Simulation summary

monoclinic CrPd2O6 (space group C2/m), sheet, 1 monolayer; r2SCAN+rVV10; highest spin magnetic moment among all atomic sites: 1.921 μB
triclinic ZnFePO5 (space group P-1); r2SCAN+rVV10; highest spin magnetic moment among all atomic sites: 3.935 μB
cubic Cs2RuCl6(110) surface (space group Fm-3m), film 3.6 angstroms in thickness; PBEsol; highest spin magnetic moment among all atomic sites: 1.318 μB
Fe2Pt, (001) film, approximately 11 Å thick, with Cu on the outermost Fe sites; r²SCAN; highest spin magnetic moment among all atomic sites: 3.179 μB
orthorhombic Sr3VN3 (space group Cmcm), neutral nitrogen self-interstitial (N_i), 28-atom simulation cell; r²SCAN (remark: doubtful: differences from other cells or methods may come from unequal k-meshes, smearings or other settings); highest spin magnetic moment among all atomic sites: 0.526 μB
LiNbO3-type ZnGeO3 (space group R3c), Mn substituting for Zn, 1 in 8; PBEsol; highest spin magnetic moment among all atomic sites: 4.045 μB
cubic MoO2(111) surface (space group Fm-3m), film 8.5 angstroms in thickness; HISS; highest spin magnetic moment among all atomic sites: 1.442 μB
trigonal VBr2 (space group P-3m1); rVV10 (remark: not the ground state); highest spin magnetic moment among all atomic sites: 2.686 μB
trigonal V2WMoTe8 (space group P3m1), neutral missing molybdenum atom (Va_Mo), 48-atom simulation cell; r2SCAN+rVV10; highest spin magnetic moment among all atomic sites: 1.248 μB
CuZnF5 (space group C2/c); vdW-DF2 (remark: not the ground state; doubtful: the moment doesn't fit the electron count, so bands are partly filled on this k-mesh); highest spin magnetic moment among all atomic sites: 0.867 μB
cubic LaCo2 (space group Fd-3m), nickel incorporated on the cobalt sublattice (NiCo), 1/16 substitution; r²SCAN; highest spin magnetic moment among all atomic sites: 1.020 μB
Fr2CrSe2 (space group Ibam); HSE06; highest spin magnetic moment among all atomic sites: 3.623 μB